DFT results

formula, method, remark, interface separation energy [J m⁻²]
Fm-3m TaC(100) on Cmc21 Rb2S3(110), r2SCAN+rVV10, this method failed a lab check: work of separation, 0.481